Calculated properties

According to LDA, Cl7Nb3Te (space group P-3m1) has an average electron effective mass of 3.94 mₑ.

According to r2SCAN+D3(BJ), NbS6Sn2 (space group R-3) has a near-Fermi-level density of states (DOS, window half-width ≈ 0.4 eV) of 0.240 states/eV per atom.

At the HSE06 level, YTiCu3Pd3 (space group Pm) shows a cell volume per atom of 15.4 Å^3/atom.

At the HSE06+D3(BJ) level, a Sn dopant on a Sb site (3-fold site) in AsSb2Se2 (space group C2/m) (sublattice concentration 1/12) (remark: doubtful: it includes the strain energy of another functional's geometry) shows a substitutional energy of 0.30 eV.

At the PBE0 level, Sb substituting for Se (site 1 of 2) in Mo2VSe2Te4 (space group P3m1) (1 in 8) shows a theoretical maximum gap around the Fermi energy of 0.845 eV, a theoretical HOMO-LUMO energy gap ΔE_HL of 0.845 eV, a total magnetization of the cell of 3 μB and a maximum local spin moment of 1.349 μB.

At the PBEsol level, Ni3Pt5Si4 (space group I-42m) shows a near-Fermi-level density of states (DOS, window half-width ≈ 0.4 eV) of 0.390 states/eV per atom, a modulus of rigidity (Hill average) of 48.02 GPa, a Hill-averaged Young's modulus of 134.0 GPa, an ω_max(Γ) of the simulation cell of 441.7 cm-1, an energy relative to the composition-weighted average of Pt2Si and Ni2Si in their I4/mmm forms of -18.06 meV atom⁻¹ and a Voigt-Reuss-Hill Poisson ratio ν_VRH of 0.395.

According to HSE06, a neutral vacancy on the Ba sublattice (site 2 of 2) in Ba3Hf2MnO9 (space group P-3m1) (30-atom supercell) (remark: doubtful: the moment doesn't fit the electron count, so bands are partly filled on this k-mesh) has a theoretical maximum gap around the Fermi energy of 2.615 eV, a theoretical HOMO-LUMO energy gap ΔE_HL of 0.000 eV, a total magnetization of the cell of 5 μB and a maximum local spin moment of 2.904 μB.

At the r2SCAN level, Ni5S8 (space group C2/m) shows a density ρ of 4.712 g/cm3, an average nearest-neighbor distance of 2.194 angstrom, a lattice parameter a of 9.419 angstrom, a lattice parameter b of 6.565 angstrom, a lattice parameter c of 6.400 angstrom and a lattice angle β of the conventional cell of 101.6 degrees.